Simulation summary

Task: estimate the r2SCAN with spin–orbit coupling result for p-type transport in CaAu$_{2}$SnSe$_{4}$ [I222, #23].
Answer: peak thermoelectric power factor per relaxation time at room temperature 4.7 ×10¹⁰ W/(m K² s), peak thermoelectric power factor per relaxation time at 600 K 11 ×10¹⁰ W/(m K² s) and peak thermoelectric power factor per relaxation time at 900 K 18 ×10¹⁰ W/(m K² s)

Task: estimate the r2SCAN result for rhombohedral Ca3SiO5 [R3m] (at 300 K).
Answer: lattice thermal conductivity along the a axis 2.9 W/(m·K), κ$_{ph}$ ∥ b 2.9 W/(m·K) and κ$_{L}$ along c 2.6 W/(m·K)

Task: estimate the r2SCAN result for HfFeRuSi [F$\bar{4}$3m, #216].
Answer: highest longitudinal-optic (LO) polar mode frequency 338 cm⁻¹

Task: estimate the r2SCAN+rVV10 result for Rb$_{3}$FeS$_{3}$ [P2$_{1}$/c, #14].
Answer: Rb rms displacement from equilibrium along a, ⟨u_a²⟩^(1/2), at 298 K 0.170 angstrom, RMS atomic displacement (Rb, b axis, 298 K) 0.188 angstrom, r.m.s. amplitude of thermal vibration of Rb along the c-axis at T = 298 K 0.172 angstrom, Fe rms displacement from equilibrium along a, ⟨u_a²⟩^(1/2), at 298 K 0.125 angstrom, RMS atomic displacement (Fe, b axis, 298 K) 0.125 angstrom and r.m.s. amplitude of thermal vibration of Fe along the c-axis at T = 298 K 0.127 angstrom

Q: What does r2SCAN and HSE06 give for AgGeF$_{6}$ [P$\bar{1}$, #2]?
A: The wavenumber of the most intense infrared band is 535 cm⁻¹, the IR intensity of the most intense mode is 605 km/mol, the summed IR intensity ΣI_IR is 2277 km/mol and the highest longitudinal-optic (LO) polar mode frequency is 716 cm⁻¹.

Task: estimate the HSE06 with spin–orbit coupling result for La$_{4}$N$_{2}$S$_{3}$ [Pnnm, #58].
Answer: S$_{a}$ (undoped, 900 K) -382 uV/K, Seebeck tensor component S$_{bb}$ at 900 K without doping -1163 uV/K and S$_{c}$ (undoped, 900 K) 176 uV/K

Task: estimate the HSE06 with spin–orbit coupling result for tin selenohypodiphosphate (Sn$_{2}$P$_{2}$Se$_{6}$) [P2$_{1}$/c, #14].
Answer: intrinsic carrier density at 900 K 5.7e+15 per cm³

Q: What does r2SCAN give for cadmium cyanamide (CdCN$_{2}$) [R$\bar{3}$m, #166] (remark: without LO-TO splitting)?
A: The highest Γ-point phonon frequency is 2041 cm⁻¹.